Simulation summary

wurtzite ZnS containing 50 at.% cadmium relative to total cations (fully relaxed Zn24Cd24S48 supercell, one special quasi-random structure) was studied in DFT-LDA (remark: not checked against measurements), where its clamped static relative permittivity perpendicular to the c axis equals 9.04, its static relative permittivity εr along c at constant strain equals 9.57, its ion-clamped dielectric constant perpendicular to c equals 6.27 and its high-frequency dielectric constant parallel to the c axis equals 6.39.
Within HSE06 hybrid DFT, wz-Zn0.67Mg0.33O with Sc and compensating vacancies on 12.5% and 6.25% of the cation lattice sites, respectively (fully relaxed Zn23Mg16Sc6O48 supercell, one special quasi-random structure) (remark: not checked against measurements) is found to have a clamped static relative permittivity perpendicular to the c axis of 7.39 and a static relative permittivity εr along c at constant strain of 10.98.